compound  symmetry  theory  G_VRH [GPa]  Young's modulus E in the Hill approximation [GPa]  VRH Poisson's ratio  polycrystalline longitudinal sound velocity [km/s]  polycrystalline transverse sound velocity [km/s]  ΘD (elastic) [K]
Mg3Pb4Se7  C2/m  PET-OMAD-S (machine-learned potential)  26.59  67.62  0.272  3.506  1.963  222.5